Simulation summary

Within SevenNet-l3i5 (machine-learned potential), Mo₂Ru₃Al (No. 65) is found to have a K0 of 234 GPa.

NaLi3H4Se4 (C2) was studied in TASK, where its average electron effective mass equals 0.52 m_e.

V₂MoO₈ (No. 35) was studied in DFT-r2SCAN, where its lowest Γ-point phonon frequency excluding acoustic modes (imaginary reported as negative) equals -134.3 1/cm, its average electronic part of the relative permittivity equals 5.646 and its directionally averaged long-wavelength refractive index equals 2.376.

Within GAM, TaWMoP₃ (No. 146) is found to have an E_form of -0.44 eV atom⁻¹.